Formula  Space group  Case  Functional  Remark  VBM depth below vacuum [eV]
orthorhombic TeSe  P212121  (100) surface, 9.5 Å thin film  LDA  -  5.06
monoclinic MgLu2TiO6  P21/c  (010) surface, 11.1 Å thin film  HSE03  -  6.94
TlNbOF4  C2  (100) surface, 9.3 Å film  HSE06  -  8.85
monoclinic Ga6PAs5  C2  (100) surface, 11.9 Å thin film  r²SCAN  -  5.22
trigonal Zn3S2Te  P3m1  (11-20) surface, 5.9 Å thin film  HSE06  -  6.18
WMoSSe3  -  substitutional In impurity at the W site in a sheet, sublattice concentration 1/6  PBEsol  doubtful  5.27
tetragonal MgZnSe2  I-42d  (110) surface, 6.2 Å thin film  PBEsol  -  5.87
rhombohedral Al3B2As5  R3m  (11-20) surface, 7.5 Å thin film  LDA  -  5.35
double perovskite LiLa2SbO6  -  (010) surface, 11.5 Å thin film  HSE06  -  6.64
trigonal MgYCuP2  P3m1  (11-20) surface, 8.0 Å thin film  HSE06  -  4.30
Ga4TeSeS2  -  substitutional As impurity at the Se site in a sheet, sublattice concentration 1/4  r²SCAN  doubtful  5.60
monoclinic Ge5S2Se2Te  Cm  (010) surface, 7.8 Å thin film  r²SCAN  -  4.99